First-principles data

compound  space group  case  method  result
PbMn2F6  P-31m, trigonal  spin-polarized, FM  SCAN+rVV10  magnetization M 1.11 μB per atom
WAlO4  Cmmm, orthorhombic  -  BEEF-vdW  computed band gap E_g 0.00 eV
Mg2BeCd3Te6  P3m1  -1% biaxial strain in the (0001) plane  r2SCANh  computed band gap E_g 2.12 eV
TiMo2Si3C6  P3m1, trigonal  -  r2SCAN  V/N 11.7 Å3/atom
hexagonal SrNiO3  P63/mmc, hexagonal  +1.6% isotropic strain within the (11-20) plane  HSE06  computed band gap E_g 3.10 eV
CsTaF6  R-3m, rhombohedral  constrained to the RbTaF6 lattice  PBEsol  absorption edge at α = 10 μm⁻¹ 6.634 eV; reflectance (589 nm) 4.910 %; n at 589 nm 1.569; extinction coefficient at 589 nm 0.000; n at 193 nm 2.094; extinction coefficient at 193 nm 0.012
MoTi5ZrN7  R3m, rhombohedral  -  PBEsol  E_f -1.67 eV atom⁻¹
AgAuCl4  C2/m, monoclinic  +1.5% uniaxial strain parallel to [001]  GW (G₀W₀@PBE)  computed minimum direct band gap 2.852 eV